Computed values

| formula | space group | method | c44 [GPa] | Poisson's ratio νH in the Hill approximation | empirically estimated Vickers hardness [GPa] | isotropic aggregate VP [km s⁻¹] | transverse wave speed cT in a polycrystalline solid [km s⁻¹] | Debye temperature (elastic) [K] |
|---|---|---|---|---|---|---|---|---|
| ordered Ga0.5Al0.5P | R3m | PET-OMAD-S (machine-learned potential) | 32.61 | 0.276 | 5.924 | 6.276 | 3.493 | 423.2 |